Simulation summary

Q: What does r2SCAN+rVV10 give for Bi2Te3 (P-3m1) (at T = 300 K)?
A: The median MFP of heat-carrying phonons is 34 nm, the median group velocity of heat-carrying phonons is 1.3 km/s and the median heat-carrier lifetime is 28 ps.